compound & system & theory & remark & result \\
\hline
O vacancy near the interface of nitrided SiO2 on 4H-SiC(11-20) & 0.6 Å into the amorphous SiO2 from interface 1, at a site bonded to 2 Si, Fermi level at the VBM of 4H-SiC, against O2 molecules & r2SCAN & one site in one model; the defect moves or rebonds away from this site; not checked against measurements & formation energy (q = -2) 13.26 eV \\
interstitial O near the interface of amorphous Al2O3 on β-Ga2O3(-201) & 4.2 Å into the β-Ga2O3 from interface 1, bonded to 2 O at charge +2, bonded to 3 Ga at charge -2, Fermi level at the VBM of β-Ga2O3, against O2 molecules & r2SCAN & one site in one model; its depth differs with its charge; not checked against measurements & formation energy (q = +1) 1.56 eV \\
OOH on EtCp-precovered Ru(0001) (1.9 EtCp/nm²) & 1.59 nm² cell & rev-vdW-DF2 & this method missed its lab check on clean surfaces; an adsorbed state may be short-lived & formation energy relative to H2O(g) and H2(g) 2.66 eV \\
an O vacancy near the interface of amorphous La2O3 on amorphous SiO2 & 2.2 Å into the amorphous La2O3 from interface 2, at a site bonded to 4 La, Fermi level at the VBM of amorphous La2O3, against O2 molecules & HSE06 & one site in one model; a nearby site is lower; a lower state of another sort isn't counted; not checked against measurements & formation energy (q = +1) 2.38 eV \\
CCHC adsorbed on Ir(211) precovered with 5.5 O per nm² & 1.09 nm² cell & r²SCAN+rVV10//rev-vdW-DF2 & the same calculation in rev-vdW-DF2 missed its lab check on clean surfaces & formation energy relative to CH4(g) and H2(g) 4.23 eV; change in E_ads with respect to the pristine surface (positive = less strongly bound) 0.80 eV \\
interstitial H near the HfO2/Ge(001) interface & 5.3 Å into the Ge from interface 2, the lower (001) face of Ge against HfO2, bonded to 2 Ge at charge +1, bonded to 1 Ge at charge -1, Fermi level at the VBM of Ge, against H2 molecules & r2SCAN & one site in one model; its depth differs with its charge; not checked against measurements & formation energy (q = +1) 1.31 eV \\
Si vacancy near the SiO2/Si0.75Ge0.25(110) interface (Si0.75Ge0.25 strained to Si) & 8.7 Å into the Si0.75Ge0.25 from interface 1, at a site bonded to 4 Si, Fermi level at the VBM of Si0.75Ge0.25, against Si & HSE06 & one site in one model; a nearby site is lower; a lower state of another sort isn't counted; not checked against measurements & formation energy (q = +2) 4.56 eV; formation energy (q = 0) 3.96 eV; formation energy (q = -1) 4.48 eV; formation energy (q = -2) 5.06 eV \\
Cu(P(CH3)3)Cp adsorbed on Cu(111) & - & optB88-vdW//rev-vdW-DF2 & the same calculation in rev-vdW-DF2 missed its lab check & formation energy (against Cu(P(CH3)3)Cp(g)) -1.86 eV \\
CH3NC(CH3)NCH adspecies on the Al termination of NiAl(100) & - & r²SCAN+rVV10//rev-vdW-DF2 & the same calculation in rev-vdW-DF2 missed its lab check & ΔE_form with CH4, NH3 and H2 gases as the energy reference 3.48 eV \\
Rh(CF3C(O)CC(CF3)O)(CO)2 adsorbed on Rh(100) & - & rev-vdW-DF2 & this method missed its lab check & formation energy (reference states: Rh(s), CH4(g), H2O(g), HF(g), H2(g)) 10.66 eV \\
atomic H adsorbate on Si-terminated tetragonal MoSi2(112) with a preadsorbed (CH3)3CN density of 2.4 per nm² & 1.65 nm² cell & rev-vdW-DF2 & this method missed its lab check on clean surfaces & ΔEf (vs. H2(g)) -0.61 eV \\
a Ga vacancy near the interface of Al2O3 on As-terminated In0.5Ga0.5As(001) & 5.4 Å into the In0.5Ga0.5As from interface 2, the lower As-terminated (001) face of In0.5Ga0.5As against Al2O3, at a site bonded to 4 As, Fermi level at the VBM of In0.5Ga0.5As, against α-Ga & r2SCAN & one site in one model; not checked against measurements & formation energy (q = -2) 3.54 eV; formation energy (q = -3) 4.00 eV \\